Within HISS, S-decorated O vacancy near the interface of amorphous Al2O3 on amorphous InGaZn4O7 (a-Al2O3 side of interface 1, d = 0.1 Å) (remark: one site in one model; a nearby site is lower; a lower state of another sort isn't counted; a lower structure may be missing; the defect moves or rebonds away from this site; its depth differs with its charge; not checked against measurements) is found to have an energy gain on capture of a free S atom (positive if bound) without change of the charge state +2 of 2.40 eV, a binding energy E_b referenced to an isolated S atom, positive for a bound state, for the Fermi level at the valence band maximum of amorphous InGaZn4O7 of 5.05 eV and a detachment energy of sulfur as a free atom when the Fermi level lies at midgap of amorphous InGaZn4O7 of 2.40 eV.

Within r2SCAN-D4/SMD//B3LYP-D4, the transformation of CH3C(O)OOH plus GeH2F(GeH3) into CH3COOH plus GeH2F(OGeH3) under aqueous conditions (undissociated solutes at 1 mol L⁻¹ in pure water, no explicit solvent molecules) (remark: checked against only a few measurements) is found to have a ΔG_rxn at 25 °C of -355.0 kJ/mol.

Within LDA, anatase-structured TiO2 ((100) film at -3% biaxial strain, space group Imma, the ideal anatase cell's axes, single domain at 0 K and fixed strain) (remark: the same calculation in r2SCAN+rVV10 missed its lab check; its symmetry isn't settled) is found to have an average static permittivity ⟨ε_s⟩ of 51.3, an out-of-plane static dielectric constant of 96.7, a static dielectric constant along a of 96.7, a static dielectric constant along b of 34.4 and a static relative permittivity along the c axis of 22.7.

the ion-pair channel e⁻ + Si2H5(NiPr2)(g) → NiPr2⁺(g, rearranged) + Si2H5⁻(g) + e⁻ (parent molecule: (diisopropylamino)disilane) was studied in r2SCAN-D4//ωB97X-D3(BJ) (remark: not checked against measurements), where its thermochemical threshold E_th(0 K) equals 6.80 eV.

Within r2SCAN, an In atom (with a share of the trapped electrons; neighbours O at 2.11, 2.23, 2.25 and 2.27 Å; nearest metal In at 2.83 Å; 3.62 Å from the defect) at interstitial H (charge -1; as a hydroxyl; nearest metals Ga at 2.4 Å, In at 2.8 Å, In at 3.0 Å, In at 3.1 Å and In at 3.1 Å) in a-InGaZnO (In:Ga:Zn = 10:1:1) (remark: not checked against measurements; a learned potential made the glass; metals trap two of the electrons, and in HSE06 such forms are almost never as stable as charge +1; includes a lasting rearrangement of the glass; without the cell's charged background, about 0.2 eV higher per unit of positive charge; with the core hole its sign may differ) is found to have an initial-state In 1s core-level binding energy shift relative to the In average in the defect-free film of 0.44 eV and an initial-state contribution to the In 1s binding energy shift, referenced to the same atom with no defect present of 0.31 eV.

Within transition-state theory on rev-vdW-DF2//r2SCAN+rVV10, bis(cyclopentadienyl)dihydridomolybdenum adsorbed on a full inhibitor layer of bis(dimethylamino)dimethylsilane (bound by SiMe2(NMe2)2 + H* → SiC4H12N* + C2H7N; 1.8 per nm²) on a-Al2O3 slab with 7.2 surface OH per nm² (surface cell area 1.11 nm², p = 10 Pa) (remark: not checked against measurements; one patch of a glass that a learned potential made; the slab has a lower form; with estimated vibrations) is found to have a log10 of the equilibrium fractional coverage by the intact molecule at 250 °C, ignoring reactions of -8.7.

W incorporated on the Hf sublattice (WHf) in polar orthorhombic HfO2 [Pca21] (most favourable atomic arrangement for each defect charge) was studied in r2SCAN (remark: not checked against measurements), where its charge-state transition level (2+/+) referenced to the VBM equals 2.39 eV, its pressure derivative of the (+2/+1) level position above the valence-band maximum equals -2 meV/GPa and its pressure derivative of the (+2/+1) level depth below the conduction-band minimum equals 13 meV/GPa.

The reaction [C4H9S]* + SiH2I2 → I* + [C4H9S]SiH2I at a full inhibitor layer of butanethiol (bound by BuSH → C4H9S* + ½ H2; 5.6 per nm²) on clean (100)-oriented TiN surface (surface cell area 1.78 nm²) was studied in r2SCAN+rVV10 (remark: an unconfirmed saddle; other bonds change too; the reference layer relaxed to a lower form), where its Bader charge of the reacting Ti atom at the transition state equals 1.91 e, its Bader charge of the reacting S atom at the transition state equals -0.58 e, its Bader charge of the reacting Si atom at the transition state equals 2.39 e and its Bader charge of the reacting I atom at the transition state equals -0.51 e.